Σ5 (110)/(7-10)[001] asymmetric tilt grain boundary in rock-salt TiN by r²SCAN (remark: not checked against measurements; may depend on the cell's size) -> work of separation of the interface 1.89 J m-2